{"compound": "ordered Na0.5Li0.5VS2", "space_group": "P-3m1", "system": "using the NaLiTa2S4 cell parameters", "method": "TM", "electron band mass [m_e]": 0.90}
{"compound": "CsHBr2", "space_group": "I4/mcm", "method": "WC", "electron band mass [m_e]": 0.33}
{"compound": "C22H10Cl4N2", "space_group": "P-1", "method": "r2SCAN+D3(BJ)", "electron band mass [m_e]": 2.25}
{"compound": "CaBiSe2F", "space_group": "P4/nmm", "method": "AM05", "electron band mass [m_e]": 0.14}
{"compound": "CaC4O4", "space_group": "I41/amd", "system": "+0.8% uniaxial strain along [100]", "method": "LAK", "electron band mass [m_e]": 2.04}
{"compound": "PbBi2S4", "space_group": "R-3m", "method": "rev-vdW-DF2", "electron band mass [m_e]": 0.21}
{"compound": "bismuth selenide Bi2Se3", "space_group": "P31c", "system": "(10-10) in-plane biaxial strain of +2%", "method": "PBEsol+D3(BJ)", "electron band mass [m_e]": 0.26, "expt.": "unstrained Bi2Se3 (trigonal, R-3m): electron mass = 0.15 m_e (density-of-states)"}
{"compound": "barium bismuth tantalum oxide Ba2BiTaO6", "space_group": "R-3", "system": "+1.2% [1-100]/[0001] shear strain", "method": "PBEsol", "electron band mass [m_e]": 0.48}
{"compound": "ordered Li0.5K0.5PbCl3", "space_group": "R3", "method": "PBEsol", "electron band mass [m_e]": 0.87}
{"compound": "vanadium oxide V2O5", "space_group": "Pbam", "method": "r2SCAN", "electron band mass [m_e]": 1.01}
{"compound": "SnH3Br", "space_group": "Cmc21", "method": "PBEsol+D3(BJ)", "electron band mass [m_e]": 0.35}
{"compound": "CdSn2O2Br2", "space_group": "C2/m", "method": "LDA", "electron band mass [m_e]": 0.39}
{"compound": "BaSr2S3", "space_group": "C2/c", "method": "TASK", "remark": "doubtful", "electron band mass [m_e]": 0.44}
{"compound": "HfO2", "space_group": "Pbcn", "system": "-0.75% uniaxial strain along [001]", "method": "PBEsol", "electron band mass [m_e]": 0.98}
{"compound": "Cs2SrS2O8", "space_group": "R-3m", "method": "MS0", "electron band mass [m_e]": 0.48}
{"compound": "BaCaPCl", "space_group": "R3m", "method": "r2SCAN", "electron band mass [m_e]": 0.51}
{"compound": "sodium gold hafnium telluride NaAu3HfTe4", "space_group": "P-43m", "method": "PBEsol", "electron band mass [m_e]": 0.12}
{"compound": "InSe", "system": "sheet, +1.6% uniaxial strain along a shortest lattice vector", "method": "GLLB-SC", "electron band mass [m_e]": 0.20}
{"compound": "SnC2N4", "space_group": "Pn-3m", "method": "r2SCAN+rVV10", "electron band mass [m_e]": 1.12}
{"compound": "ordered Mg1.5Zn0.5PbS2Se", "space_group": "P1", "system": "(001)-plane biaxial strain: +1.5%, cell clamped out of plane", "method": "PBEsol", "electron band mass [m_e]": 0.59}
{"compound": "B1 AlN", "system": "+0.75% strain applied along the [001] axis", "method": "WC", "electron band mass [m_e]": 0.40}
{"compound": "La2ScInO6", "space_group": "P21/c", "system": "at 9 GPa", "method": "HSE06", "electron band mass [m_e]": 0.59}
{"compound": "HgInTeI", "space_group": "P3m1", "method": "MGGAC", "electron band mass [m_e]": 0.20}
{"compound": "ordered Ag2CdSi0.5Ge0.5S4", "space_group": "Pm", "system": "(001) in-plane biaxial strain of -1%", "method": "PBEsol", "electron band mass [m_e]": 0.15}